formula; space group; case; theory; remark; result
Zn3InN3; P63/mmc; -; r²SCAN; -; "density 7.03 g cm⁻³; energy above the convex hull of competing phases 64 meV atom⁻¹; cohesive energy per atom 3.01 eV/atom; DOS at EF 0.01 per eV per atom"
Cd4Nb2O9; P-3c1; start: r²SCAN; G0W0 from r²SCAN; -; "smallest direct quasiparticle gap from G0W0 on top of r2SCAN 4.03 eV; offset of the smallest direct gap above the band gap in G0W0 starting from r2SCAN 0.01 eV"
CaAl2HfO6; Pmc21; -; r²SCAN; -; net magnetic moment μ 0.0 μB/atom
MoRh2Cu; Cmcm; -; r²SCAN; -; V/N 14 Å^3/atom
Nb6NiCu; Pm-3; -; r²SCAN; the magnetic order is undecided; "largest atom-resolved magnetic moment 0.18 Bohr magnetons; saturation magnetisation μ_0M_s 0.06 T; magnitude of the spin polarization at the Fermi level 26 %"
BiFe3O6; Pc; -; r²SCAN+U+rVV10; -; "density 7.03 g cm⁻³; energy above the convex hull of competing phases 40 meV atom⁻¹"
Hf2MoMn3; P63/mmc; double counting: fixed, kelvin: 600; PBEsol+DMFT at 600 K with a fixed double counting; -; proportion of states on the magnetic ions at the poorer edge of the DMFT band gap, defined as 0 if the gap is absent or set by a broad band 0.00 %
SnV2O5; C2/c; -; r²SCAN+U+rVV10; -; V/N 11 Å^3/atom
Te2S5; P3121; -; r²SCAN+rVV10; -; net magnetic moment μ 0.0 μB/atom
LaCoNi4; Cmmm; (221) surface plane; r²SCAN; -; work function Φ 3.7 eV
Ti3C; P3m1; -; r²SCAN; -; V/N 14 Å^3/atom
GeS4; P1; -; r²SCAN+rVV10; -; net magnetic moment μ 0.0 μB/atom
InNbO3; P21/c; -; r²SCAN; -; net magnetic moment μ 0.0 μB/atom
GeV2Se5; Pm; -; r²SCAN+rVV10; -; "density 5.27 g cm⁻³; energy above the convex hull of competing phases 82 meV atom⁻¹; cohesive energy per atom 4.09 eV/atom; DOS at EF 0.23 per eV per atom"
Sr8Co3MnGa4As4O12; P-42m; -; r²SCAN; -; compression modulus 95 GPa
KNdF4; Pnma; -; r²SCAN0; 4f moments left out; net magnetic moment μ 0.0 μB/atom